Calculated properties

compound & space group & system & method & result \\
\hline
ruthenium aluminide & No. 221 & interstitial Ar, Ar at its preferred site, with 4 Al and 4 Ru in its coordination shell & DFT (r2SCAN) & shortest argon-aluminum distance 2.24 Å; shortest argon-ruthenium distance 2.25 Å; distance from Ar to the nearest ideal Ru lattice site 1.59 Å \\
scandium trialuminide & No. 221 & interstitial Ar, most stable site, Ar takes a site of Al and pushes that atom out, Ar next to 9 Al and 4 Sc, host Al displaced off the lattice sites & DFT (r2SCAN) & shortest argon-aluminum distance 2.82 Å; shortest argon-scandium distance 2.97 Å; off-centre distance of argon from the closest ideal aluminum site (vacated) 0.20 Å \\